Calculated properties

formula  case  functional  remark  result
adsorbed CHNC(CH3)NC on Ru(10-15)  -  r2SCAN+rVV10//rev-vdW-DF2  the same calculation in rev-vdW-DF2 missed its lab check  formation energy (against CH4(g), NH3(g) and H2(g)) 4.40 eV
adsorbed MoO(C2H4)Cl3 on Mo(110)  -  optB88-vdW//rev-vdW-DF2  the same calculation in rev-vdW-DF2 missed its lab check; some starts fell apart, so it may be short-lived  formation energy (against Mo(s), CH4(g), HCl(g), H2O(g) and H2(g)) -4.65 eV
substitutional F at the O site in amorphous InGaZnO4 quenched at 270 K/ps  at an O site originally bonded to Ga at 1.90 Å, Zn at 1.98 Å, Zn at 2.05 Å, In at 2.19 Å, Fermi level at the conduction band minimum, against ½F2 and ½O2  DD-PBE0  a learned potential made the glass; not checked against measurements; one site in one model; includes a lasting rearrangement of the glass  formation energy (charge -1) 0.26 eV